{"compound": "ordered Ba0.25Ca5.75ZrO8", "space_group": "No. 65", "method": "r²SCAN0", "computed band gap E_g [eV]": 6.6}
{"compound": "barium lead sulfide BaPbS2", "space_group": "No. 15", "method": "HSE06", "computed band gap E_g [eV]": 2.3}
{"compound": "C4CoLiO4", "space_group": "No. 215", "method": "HSE06", "computed band gap E_g [eV]": 5.4}
{"compound": "GeSi2P3", "space_group": "P4/m", "method": "HSE06", "computed band gap E_g [eV]": 1.8}
{"compound": "Al7CuGeP8S8Zn7", "space_group": "No. 160", "method": "r²SCANh", "computed band gap E_g [eV]": 1.7}
{"compound": "BaO48Sr16W8Zn7", "space_group": "No. 2", "method": "r²SCAN", "computed band gap E_g [eV]": 3.4}
{"compound": "SrCaSn", "space_group": "Pnma", "method": "DD-r²SCANH with spin-orbit coupling", "computed band gap E_g [eV]": 0.8}
{"compound": "HgCdO2", "space_group": "C2/m", "method": "HSE06+D3", "computed band gap E_g [eV]": 2.1}
{"compound": "B17N18P", "space_group": "No. 187", "method": "HSE06+D3", "computed band gap E_g [eV]": 4.0}
{"compound": "ScZr2NbN4", "space_group": "P63/mmc", "method": "r²SCAN", "computed band gap E_g [eV]": 0.0}
{"compound": "BaSnF6", "space_group": "R-3", "method": "r²SCAN", "computed band gap E_g [eV]": 6.4}
{"compound": "lanthanum platinum oxide La2Pt2O5", "space_group": "No. 84", "method": "DD-RSH-CAM with spin-orbit coupling", "computed band gap E_g [eV]": 3.7}
{"compound": "sodium silver aluminum fluoride NaAg2AlF6", "space_group": "No. 14", "method": "HSE06", "computed band gap E_g [eV]": 4.4}
{"compound": "Ba8Sr8Ca7GdTaMo7O48", "space_group": "P1", "method": "r²SCAN", "computed band gap E_g [eV]": 2.5}
{"compound": "strontium rhenium oxide SrReO4", "space_group": "No. 63", "method": "HSE06", "computed band gap E_g [eV]": 0.0}
{"compound": "anti-Ruddlesden-Popper OSb2Sr4", "method": "HSE06", "computed band gap E_g [eV]": 1.5}
{"compound": "CaNiO6Si2", "space_group": "No. 15", "method": "HSE06", "computed band gap E_g [eV]": 6.0}
{"compound": "barium yttrium copper telluride BaYCuTe3", "space_group": "No. 63", "method": "r²SCAN", "computed band gap E_g [eV]": 0.8}
{"compound": "bismuth gallium fluoride BiGaF8", "space_group": "No. 12", "method": "an optimally tuned hybrid with spin-orbit coupling", "computed band gap E_g [eV]": 7.5}
{"compound": "Bi25Li2Mg24Na26Rh", "space_group": "No. 3", "method": "HSE06", "computed band gap E_g [eV]": 0.0}
{"compound": "lithium mercury chloride Li2HgCl4", "space_group": "No. 65", "method": "DD-r²SCANH with spin-orbit coupling", "computed band gap E_g [eV]": 5.0}
{"compound": "LiHf2N3", "space_group": "P-3m1", "method": "PBEsol", "computed band gap E_g [eV]": 1.8}
{"compound": "AsBiTe3", "space_group": "No. 43", "method": "r²SCAN+rVV10", "computed band gap E_g [eV]": 0.4}
{"compound": "Mg2PdF6", "space_group": "P42/mnm", "method": "HSE06", "computed band gap E_g [eV]": 4.2}